First-principles data

Within GGA-PBEsol, Al at the Σ7 (321)[-111] symmetric tilt grain boundary in bcc Mo (one solute atom per 0.93 nm²) (remark: the same calculation in r2SCAN missed its lab check) is found to have a segregation energy from a substitutional site in bulk Mo (negative if bound) (most stable site) of -0.34 eV.